First-principles data

Q: What does OFR2 give for rhombohedral RbYbSe2 in R-3m (+1% biaxial strain parallel to (0001)) (remark: 4f levels left out)?
A: The strain-induced change in total energy is 1.486 meV atom⁻¹ and the ⟨σ∥⟩ (tension positive) is 0.858 GPa.

Task: estimate the r²SCAN+D3(BJ) result for tetragonal cesium monouranate in I4/mmm (+1.5% biaxial strain parallel to (001)).
Answer: strain-induced change in total energy 4.301 meV atom⁻¹ and ⟨σ∥⟩ (tension positive) 2.181 GPa

Q: What does rev-vdW-DF2 give for monoclinic HfZr3S8 in C2/m (+1.8% shear deformation between [010] and [100])?
A: The strain-induced change in total energy is 0.356 meV atom⁻¹ and the tangential stress is 0.285 GPa.

Task: estimate the r2SCAN result for orthorhombic RhNiPt2Al4 in Imm2 (uniaxially strained by -1.6% along [010]) (remark: doubtful: the k-mesh, or the interpolation on it, may be too coarse).
Answer: strain-induced change in total energy 0.107 meV atom⁻¹ and σ (uniaxial, tension positive) -0.092 GPa

Task: estimate the PET-OMAD-S+D3(BJ) (machine-learned potential) result for monoclinic TeSe3O8 in Pm (uniaxially strained by -1% along [010]).
Answer: strain-induced change in total energy 0.568 meV atom⁻¹ and σ (uniaxial, tension positive) -1.341 GPa

Task: estimate the CHGNet 0.3.0 (machine-learned potential) result for rhombohedral NaRuBiSbO6 in R3 (+2.4% (0001) biaxial strain, out-of-plane dimension fixed).
Answer: strain-induced change in total energy 9.254 meV atom⁻¹ and ⟨σ∥⟩ (tension positive) 4.265 GPa

Task: estimate the PET-MAD-S 1.6 (machine-learned potential) result for tetragonal Mg4LaAl3 in P4/mmm (-3% (100) biaxial strain, out-of-plane dimension fixed).
Answer: strain-induced change in total energy 15.99 meV atom⁻¹ and ⟨σ∥⟩ (tension positive) -3.818 GPa

Q: What does PET-OMAD-S (machine-learned potential) give for monoclinic Pb3ZrTiSnO9 in Cm (-1.5% (010) biaxial strain, out-of-plane dimension fixed)?
A: The strain-induced change in total energy is 5.127 meV atom⁻¹ and the ⟨σ∥⟩ (tension positive) is -4.248 GPa.

Q: What does MACE-MPA-0 (machine-learned potential) give for LiSc2OsO6 in P21/c (+1.5% biaxial strain in the (001) plane, other dimensions held)?
A: The strain-induced change in total energy is 1.164 meV atom⁻¹ and the ⟨σ∥⟩ (tension positive) is 1.647 GPa.

Q: What does MACE-MPA-0 (machine-learned potential) give for monoclinic Ti6Si2BC in C2/m (+2% (001) biaxial strain, out-of-plane dimension fixed)?
A: The strain-induced change in total energy is 11.64 meV atom⁻¹ and the ⟨σ∥⟩ (tension positive) is 6.574 GPa.

Task: estimate the EAM (force field) result for triclinic Ag5Al4 in P-1 (uniaxially strained by +1.5% along [001]).
Answer: strain-induced change in total energy 1.058 meV atom⁻¹ and σ (uniaxial, tension positive) 1.299 GPa

Task: estimate the CHGNet 0.3.0 (machine-learned potential) result for D023 MnPd3 in I4/mmm (+2% biaxial strain parallel to (100)).
Answer: strain-induced change in total energy 1.729 meV atom⁻¹ and ⟨σ∥⟩ (tension positive) 0.749 GPa

Q: What does PET-OMat-S (machine-learned potential) give for trigonal AlGa3AsSb3 in P3m1 (+2% biaxial strain parallel to (0001))?
A: The strain-induced change in total energy is 7.268 meV atom⁻¹ and the ⟨σ∥⟩ (tension positive) is 1.987 GPa.

Task: estimate the EAM (force field) result for trigonal Co2NiAg3 in P3m1 (+2% (0001) biaxial strain, out-of-plane dimension fixed).
Answer: strain-induced change in total energy 10.58 meV atom⁻¹ and ⟨σ∥⟩ (tension positive) 5.590 GPa

Task: estimate the SOGGA result for B1 yttrium mononitride (+1.6% (110) biaxial strain, out-of-plane dimension fixed).
Answer: strain-induced change in total energy 9.149 meV atom⁻¹ and ⟨σ∥⟩ (tension positive) 6.402 GPa

Task: estimate the MACE-MPA-0+D3(BJ) (machine-learned potential) result for monoclinic arsenic monoselenide in P2_1/c (uniaxially strained by -1% along [010]).
Answer: strain-induced change in total energy 0.171 meV atom⁻¹ and σ (uniaxial, tension positive) -0.207 GPa

Task: estimate the PET-OMat-S (machine-learned potential) result for Fe5Ir4 in I4/mmm (+2.4% shear strain between [110] and [001]) (remark: not the ground state).
Answer: strain-induced change in total energy 3.048 meV atom⁻¹ and tangential stress 3.119 GPa

Task: estimate the PET-OMAD-S (machine-learned potential) result for tetragonal TiRuAl5 in P4/mmm (-3% biaxial strain parallel to (001)).
Answer: strain-induced change in total energy 17.54 meV atom⁻¹ and ⟨σ∥⟩ (tension positive) -6.312 GPa

Task: estimate the PET-OMat-S (machine-learned potential) result for rhombohedral Sn4S6SeTe in R3m (+1.8% shear deformation between [11-20] and [0001]).
Answer: strain-induced change in total energy 0.541 meV atom⁻¹ and tangential stress 0.370 GPa

Task: estimate the PBEsol result for BaTl2Se2O8 in R-3m (+5.4% shear strain between [0001] and [11-20]).
Answer: strain-induced change in total energy 1.843 meV atom⁻¹ and tangential stress 0.640 GPa

Task: estimate the HSE06 result for monoclinic PdNiGe2 in P2_1/m (uniaxially strained by -3.6% along [001]) (remark: doubtful).
Answer: strain-induced change in total energy 6.043 meV atom⁻¹

Q: What does PBEsol give for cubic Ba2PbTiO6 in Fm-3m (+3% (001) biaxial strain, out-of-plane dimension fixed)?
A: The strain-induced change in total energy is 24.09 meV atom⁻¹ and the ⟨σ∥⟩ (tension positive) is 8.844 GPa.

Task: estimate the PBEsol result for Ag2ZnSnSTe3 in Cm (+2% biaxial strain in the (001) plane, other dimensions held).
Answer: strain-induced change in total energy 6.945 meV atom⁻¹ and ⟨σ∥⟩ (tension positive) 1.905 GPa

Q: What does PET-OMAD-S (machine-learned potential) give for orthorhombic Pt6GeSi2 in Fmmm (+1.6% (001) biaxial strain, out-of-plane dimension fixed)?
A: The strain-induced change in total energy is 11.07 meV atom⁻¹ and the ⟨σ∥⟩ (tension positive) is 6.847 GPa.

Task: estimate the BEEF-vdW result for trigonal Mg2Hg6S5Se3 in P3m1 (+1.2% biaxial strain parallel to (11-20)).
Answer: strain-induced change in total energy 1.433 meV atom⁻¹ and ⟨σ∥⟩ (tension positive) 0.728 GPa

Q: What does PET-OMat-S (machine-learned potential) give for rhombohedral MgCd6S7 in R3m (+1.5% biaxial strain parallel to (0001))?
A: The strain-induced change in total energy is 3.352 meV atom⁻¹ and the ⟨σ∥⟩ (tension positive) is 1.356 GPa.

Q: What does PET-OMAD-S (machine-learned potential) give for rhombohedral CdIn2SiO6 in R3 (uniaxially strained by +1.5% along [0001])?
A: The strain-induced change in total energy is 1.687 meV atom⁻¹ and the σ (uniaxial, tension positive) is 3.068 GPa.

Task: estimate the MACE-MPA-0 (machine-learned potential) result for orthorhombic W2Si3C5 in Imm2 (uniaxially strained by +1.5% along [010]).
Answer: strain-induced change in total energy 1.582 meV atom⁻¹ and σ (uniaxial, tension positive) 2.906 GPa

Task: estimate the PET-OMat-S+D3(BJ) (machine-learned potential) result for trigonal Mg2SiS4 in P-3m1 (+2% strain along [11-20], no Poisson relaxation).
Answer: strain-induced change in total energy 1.945 meV atom⁻¹ and σ (uniaxial, tension positive) 1.565 GPa

Q: What does SOGGA give for Cd2Sn2PSb3 in C2 (+2.4% biaxial strain in the (001) plane, other dimensions held)?
A: The strain-induced change in total energy is 11.19 meV atom⁻¹ and the ⟨σ∥⟩ (tension positive) is 2.368 GPa.

Q: What does SevenNet-0 (machine-learned potential) give for tetragonal CsLaSn2O6 in P4/mmm (uniaxially strained by -1% along [001])?
A: The strain-induced change in total energy is 0.946 meV atom⁻¹ and the σ (uniaxial, tension positive) is -2.136 GPa.

Q: What does r2SCAN give for orthorhombic Ca3GeO in Imma (+2% strain along [100], no Poisson relaxation)?
A: The strain-induced change in total energy is 3.407 meV atom⁻¹ and the σ (uniaxial, tension positive) is 2.565 GPa.